Computed values

Crystal, Case, Theory, Remark, Preferred charge state for a Fermi level at the valence band top of amorphous La2O3 [e], "q(EF = E_CBM), a-La2O3 [e]"
interstitial H near the a-La2O3/a-SiO2 interface, "2.4 Å from interface 1 in a-SiO2, bonded to 1 O for q = +1 and to 1 Si for q = -1", TASK, one site in one model; shallow levels aren't counted; includes a wider rearrangement of the stack, 1, -1